Ti2Cu3Ag3 (space group Pmm2), +1.2% biaxial strain in the (001) plane
functional: r2SCAN meta-GGA
atomic volume: 15 Å³ per atom